Calculated properties

| Crystal | Space group | Theory | mh* (harmonic average over directions) [m0] |
|---|---|---|---|
| MgZn3S3Te | #31 | r2SCAN | 0.512 |